Simulation summary

crystal, space group, method, result
rhombohedral Li3CuO2, "R-3m, #166", r2SCAN meta-GGA, ΔHf -1.6 eV atom⁻¹
Mg2PtCd, Fm-3m, DFT (PBEsol), magnetic moment 0.0 μB per atom
hexagonal Mg2PtAl, "P63/mmc, #194", r2SCAN meta-GGA, magnetic moment 0.0 μB per atom
monoclinic Mg(ClO2)2 (magnesium chlorite), "P21/c, #14", r2SCAN+rVV10, ΔHf -0.8 eV atom⁻¹